formula; system; method; isotropic part of the nitrogen-14 hyperfine tensor [MHz]; ¹⁴N dipolar HFCC A_dip (A∥ = A_iso + 2A_dip) [MHz]; ¹⁴N quadrupole coupling constant e²qQ/h [MHz]; spin-up minus spin-down electron count in the atom's Voronoi cell [electrons]
2H-aluminum nitride; Al-site Hf paired with a N vacancy defect, charge -1, spin 1/2, about C1 symmetry, nucleus: N with 4 Al at 1.87 to 1.96 Å, 3.53 Å from the atom with the most spin, mean of 2 alike; PBEsol on HSE06 geometries; 23.3; 2.47; -0.23; 0.060